Formula, Symmetry, Method, Volume [Å³/atom]
hexagonal Pd6NaAs4, "P-6m2, hexagonal", r2SCAN, 17
orthorhombic AgTbBaTe3, "Cmcm, orthorhombic", r2SCAN, 33
hexagonal AlLa3CaS7, "P6_3, hexagonal", HSE06, 24
monoclinic ZrHf3N, "Cm, monoclinic", r2SCAN, 19